Computed values

PBEsol+SOC run on MgCoIrSn in F-43m, +1.5% biaxial strain in the (110) plane finished: D(E) averaged from about 0.2 eV below to about 0.2 eV above EF = 0.474 states/eV per atom, maximum site-projected spin moment = 0.392 Bohr magnetons, largest orbital moment magnitude on any atom = 0.006 Bohr magnetons
r²SCAN run on Pb2GeZnTe4 in Cmmm finished: D(E) averaged from about 0.2 eV below to about 0.2 eV above EF = 0.095 states/eV per atom
rev-vdW-DF2 run on TiSnSe3Te in Cm, monoclinic finished: D(E) averaged from about 0.2 eV below to about 0.2 eV above EF = 0.268 states/eV per atom
r²SCAN run on AlMn in P4/mmm, tetragonal, [001] axis strained by -2.25%, remaining dimensions unchanged finished: D(E) averaged from about 0.2 eV below to about 0.2 eV above EF = 0.503 states/eV per atom, mean Fermi velocity ⟨vF⟩ = 5.151 10⁵ m/s, spin polarization P close to the Fermi level = -46.10 %, maximum site-projected spin moment = 2.725 Bohr magnetons, energy difference ΔE with respect to the unstrained lattice = 2.828 meV atom⁻¹, σ (uniaxial, tension positive) = -3.437 GPa; vs experiment: unstrained AlMn (τ, P4/mmm): ordered moment 1.94 μB (for Mn)
HSE06 run on Ba2PtNi3 in R-3m, -1% uniaxial strain along [0001] finished: D(E) averaged from about 0.2 eV below to about 0.2 eV above EF = 0.127 states/eV per atom, energy difference ΔE with respect to the unstrained lattice = 0.502 meV atom⁻¹, σ (uniaxial, tension positive) = -0.876 GPa
PBEsol run on InFe2Y2 in Cmmm, orthorhombic, biaxially strained by +1.6% in the (010) plane, cell otherwise fixed finished: D(E) averaged from about 0.2 eV below to about 0.2 eV above EF = 0.944 states/eV per atom, energy difference ΔE with respect to the unstrained lattice = 6.395 meV atom⁻¹, mean in-plane stress (negative in compression) = 3.115 GPa
LDA run on 1T-ZrTe2 finished: D(E) averaged from about 0.2 eV below to about 0.2 eV above EF = 0.341 states/eV per atom, mean Fermi velocity ⟨vF⟩ = 5.565 10⁵ m/s, arithmetic mean of the Voigt and Reuss shear moduli = 24.48 GPa, E_VRH = 59.49 GPa, elastic constant C11 = 82.56 GPa, elastic constant C12 = 18.36 GPa
r²SCAN run on Sb2STe2 in Imm2, on the lattice of Ga2STe2 finished: D(E) averaged from about 0.2 eV below to about 0.2 eV above EF = 0.420 states/eV per atom